Computed values

Compound; System; Method; Remark; Result
Si2H6* → 2 SiH3* step on TiSi2(111) (C54 phase, Si-terminated) at a precoverage of 1.7 C6H6 per nm²; surface cell area 1.82 nm²; rev-vdW-DF2; "this method missed its lab check on clean surfaces' barriers; the saddle is mainly another motion than the bond's breaking; further bonds break past the saddle"; "reverse activation barrier from the separately adsorbed products 0.47 eV; energy of the transition state relative to the gas-phase reactant -0.56 eV"
N2O* → NO* + N* on Rh(111) at a MeCp precoverage of 1.9 nm⁻²; surface cell area 1.57 nm²; RPBE//rev-vdW-DF2; -; "reverse activation barrier from the separately adsorbed products 2.15 eV; energy of the transition state relative to the gas-phase reactant 0.72 eV"
surface step WCl6* + Si* → WCl5* + SiCl* on the Si-terminated tetragonal WSi2(112) surface carrying 14.5 preadsorbed Si per nm²; surface cell area 1.24 nm²; RPBE//rev-vdW-DF2; "the surface itself rearranges; the layer rearranges into a lower form than its reference; the search may have missed a lower arrangement of the layer"; reverse activation barrier from the separately adsorbed products 2.09 eV
dissociation of adsorbed CH3OH into adsorbed CH3O and H on O-precovered Mo(110) (10.7 O atoms per nm²); surface cell area 1.12 nm²; optB88-vdW//rev-vdW-DF2; "the same calculation in rev-vdW-DF2 missed its lab check on clean surfaces' barriers; the layer rearranges into a lower form than its reference; the layer has a lower arrangement that the search missed"; reverse activation barrier from the separately adsorbed products 1.97 eV
reaction SiH3CH3* → CH3* + SiH3* on the Ni/Si termination of NiSi(111) precovered by Cp at 1.9 per nm²; surface cell area 1.54 nm²; r²SCAN+rVV10//rev-vdW-DF2; "the same calculation in rev-vdW-DF2 missed its lab check on clean surfaces' barriers; only an estimate, as no saddle converged"; "reverse activation barrier from the separately adsorbed products 2.18 eV; energy of the transition state relative to the gas-phase reactant 0.46 eV"
conversion of surface-bound CH3CH2I to surface-bound CH3CHI and one H adatom on Ir(111) with acac preadsorbed at an areal density of 3.1 nm⁻²; 1.61 nm² cell, acac: acetylacetonate; rev-vdW-DF2; "this method missed its lab check on clean surfaces' barriers; the layer rearranges into a higher form than its reference, and a lower one may exist; the layer rearranges into a lower form than its reference; the layer has a lower arrangement that the search missed; the search may have missed a lower arrangement of the layer"; reverse activation barrier from the separately adsorbed products 1.31 eV
reaction Si3H8* → SiH3SiH2* + SiH3* on Co/Si-terminated CoSi(100) precovered with 3.2 Me-amd per nm²; 1.56 nm² cell, Me-amd: N,N'-dimethylacetamidinate; optB88-vdW//rev-vdW-DF2; "the same calculation in rev-vdW-DF2 missed its lab check on clean surfaces' barriers; the layer has a lower arrangement that the search missed; the barrier may be far too high, as the path may not begin at the reactant's lowest pose; the barrier may be too low, as DFT didn't follow the whole path"; "reverse activation barrier from the separately adsorbed products 2.62 eV; energy of the transition state relative to the gas-phase reactant 1.32 eV"
surface step SiHCl3* → SiHCl2* + Cl* on the Ni termination of δ-Ni2Si(100) (cell axes b < a < c) covered beforehand with 5.7 CO per nm²; surface cell area 1.05 nm²; optB88-vdW//rev-vdW-DF2; "the same calculation in rev-vdW-DF2 missed its lab check on clean surfaces' barriers; the layer rearranges into a higher form than its reference, and a lower one may exist; the saddle has no imaginary mode on a rigid slab; the barrier may be too low, as DFT didn't follow the whole path"; reverse activation barrier from the separately adsorbed products 1.14 eV
reaction RhF5* → RhF4* + F* on Si-terminated MnP-type RhSi(011) (axes b < a < c) precovered with 7.6 F per nm²; surface cell area 1.58 nm²; optB88-vdW//rev-vdW-DF2; "the same calculation in rev-vdW-DF2 missed its lab check on clean surfaces' barriers; the surface itself rearranges; an adsorbed state may be short-lived; the layer rearranges into a higher form than its reference, and a lower one may exist; the search may have missed a lower arrangement of the layer"; reverse activation barrier from the separately adsorbed products 3.48 eV
SiH3SiH2(ads) → SiH3(ads) + SiH2(ads) on Mo3Si(110) (Si termination, Cl precoverage 4.4 nm⁻²); surface cell area 1.35 nm²; r²SCAN+rVV10//rev-vdW-DF2; the same calculation in rev-vdW-DF2 missed its lab check on clean surfaces' barriers; "reverse activation barrier from the separately adsorbed products 0.97 eV; energy of the transition state less that on the clean surface, both relative to the gas -0.19 eV"
reaction Si2H6* + Cl* → SiH3SiH2* + HCl* on Ru/Si-terminated CsCl-type RuSi(110) precovered with 7.2 Cl per nm²; surface cell area 0.97 nm²; r²SCAN+rVV10//rev-vdW-DF2; "the same calculation in rev-vdW-DF2 missed its lab check on clean surfaces' barriers; an adsorbed state may be short-lived; the surface itself rearranges; an adsorbate has partly split; the barrier may be far too high, as the path may not begin at the reactant's lowest pose; the layer rearranges into a higher form than its reference, and a lower one may exist"; reverse activation barrier from the separately adsorbed products 1.09 eV
HCOOH* → HCO* + OH* on CH3-precovered Ru(0001) (5.9 CH3/nm²); surface cell area 1.02 nm²; r²SCAN+rVV10//rev-vdW-DF2; "the same calculation in rev-vdW-DF2 missed its lab check on clean surfaces' barriers; an adsorbed state may be short-lived"; reverse activation barrier from the separately adsorbed products 0.71 eV
elementary step SiHCl3* → SiHCl2* + Cl* on the Si termination of NbSi2(10-12) at 5.2 nm⁻² I precoverage; surface cell area 1.53 nm²; optB88-vdW//rev-vdW-DF2; the same calculation in rev-vdW-DF2 missed its lab check on clean surfaces' barriers; "reverse activation barrier from the separately adsorbed products 2.22 eV; energy of the transition state relative to the gas-phase reactant 1.03 eV"
reaction SiH3CH3* → CH3* + SiH3* on Si-terminated CoSi2(111) precovered with 1.3 iPr-amd per nm²; 1.49 nm² cell, iPr-amd: N,N'-diisopropylacetamidinate; RPBE//rev-vdW-DF2; -; "reverse activation barrier from the separately adsorbed products 2.66 eV; energy of the transition state relative to the gas-phase reactant 3.00 eV"
reaction SiHCl3* → SiHCl2* + Cl* on Si-terminated NiSi2(111) precovered with 1.7 PF3 per nm²; surface cell area 1.15 nm²; optB88-vdW//rev-vdW-DF2; "the same calculation in rev-vdW-DF2 missed its lab check on clean surfaces' barriers; an adsorbed state may be short-lived; DFT didn't follow the whole path"; reverse activation barrier from the separately adsorbed products 1.55 eV
CH3C(O)CHC(CH2)O* → CH3C(O)CHCCH2* + O* on Si-terminated IrSi(011) (b < a < c) with 15.3 Si nm⁻² preadsorbed; surface cell area 1.57 nm²; optB88-vdW//rev-vdW-DF2; "the same calculation in rev-vdW-DF2 missed its lab check on clean surfaces' barriers; the surface itself rearranges; the barrier may be too high, as the path starts above the reactants' lowest state; the layer is metastable"; reverse activation barrier from the separately adsorbed products 2.23 eV
CHC(ad) → C2(ad) + H(ad) on Al/Rh-terminated RhAl(110) precovered with 15.8 × 10¹⁴ Al atoms/cm²; surface cell area 1.01 nm²; optB88-vdW//rev-vdW-DF2; "the same calculation in rev-vdW-DF2 missed its lab check on clean surfaces' barriers; the surface itself rearranges"; "reverse activation barrier from the separately adsorbed products 0.98 eV; energy of the transition state less that on the clean surface, both relative to the gas 0.46 eV"
elementary step AlH(CH3)2* → Al(CH3)2* + H* on the Al termination of Al3Ta(110) at 17.9 nm⁻² Ta precoverage; surface cell area 1.4 nm²; RPBE//rev-vdW-DF2; -; "reverse activation barrier from the separately adsorbed products 0.68 eV; energy of the transition state relative to the gas-phase reactant -2.46 eV; energy of the transition state less that on the clean surface, both relative to the gas -1.90 eV"
HCN(ad) → CN(ad) + H(ad) on Al/Ir-terminated IrAl(110) precovered with 15.6 × 10¹⁴ Al atoms/cm²; surface cell area 1.02 nm²; rev-vdW-DF2; "this method missed its lab check on clean surfaces' barriers; the surface itself rearranges"; reverse activation barrier from the separately adsorbed products 0.93 eV
reaction SiH4* + I* → SiH3* + HI* on Si-terminated tetragonal MoSi2(112) precovered with 5.6 I per nm²; surface cell area 1.24 nm²; r²SCAN+rVV10//rev-vdW-DF2; "the same calculation in rev-vdW-DF2 missed its lab check on clean surfaces' barriers; the surface itself rearranges; the search may have missed a lower arrangement of the layer"; "reverse activation barrier from the separately adsorbed products 1.04 eV; energy of the transition state less that on the clean surface, both relative to the gas 1.42 eV"
reaction AlH(CH3)2* → AlH(CH3)* + CH3* on Al-terminated γ-TiAl(110) precovered with 4.4 N(CH3)2 per nm²; surface cell area 1.37 nm²; RPBE//rev-vdW-DF2; "the layer rearranges into a higher form than its reference, and a lower one may exist; only an estimate, as no saddle converged; further bonds break past the saddle"; "reverse activation barrier from the separately adsorbed products 1.55 eV; energy of the transition state relative to the gas-phase reactant 1.37 eV"
reaction CO* → C* + O* on Al/Co-terminated CoAl(110) precovered with 6.6 O per nm²; surface cell area 0.91 nm²; optB88-vdW//rev-vdW-DF2; the same calculation in rev-vdW-DF2 missed its lab check on clean surfaces' barriers; "reverse activation barrier from the separately adsorbed products 1.61 eV; energy of the transition state less that on the clean surface, both relative to the gas -0.39 eV"
the reaction SiH2I2* → SiHI2* + H* on Si-terminated TaSi2(10-12) precovered with 7.9 CH3O per nm²; 1.53 nm² cell; rev-vdW-DF2; "this method missed its lab check on clean surfaces' barriers; the surface itself rearranges; the layer rearranges into a lower form than its reference; the layer has a lower arrangement that the search missed; counts from the reactant's rearranged layer; the top may be too high, as its layer is in a higher form than the reactant's; the search may have missed a lower arrangement of the layer; may include a further rebuilding of the surface"; reverse activation barrier from the separately adsorbed products 1.55 eV
the reaction CuI* → Cu* + I* on Al-terminated θ-CuAl2(001) precovered with 6.2 C2H5 per nm²; 1.46 nm² cell; r²SCAN+rVV10//rev-vdW-DF2; "the same calculation in rev-vdW-DF2 missed its lab check on clean surfaces' barriers; the surface itself rearranges; the layer rearranges into a lower form than its reference; an adsorbed atom has sunk below the surface; the layer has a lower arrangement that the search missed; the barrier may be too high, as the path starts above the reactants' lowest state; the saddle has no imaginary mode on a rigid slab"; reverse activation barrier from the separately adsorbed products 0.93 eV